{"formula": "MgInAlO4", "sg": "R3m", "case": "pressurized to 1.5 GPa", "xc": "MACE-MPA-0 (machine-learned potential)", "volume per atom [A^3/atom]": 11.4}
{"formula": "SnGeSi2O8", "sg": "C2", "case": "+1.5% (001) biaxial strain", "xc": "DFT (r2SCAN)", "E_strain [meV atom⁻¹]": 0.829, "average of the two in-plane principal stresses (tension taken as positive) [GPa]": 0.578}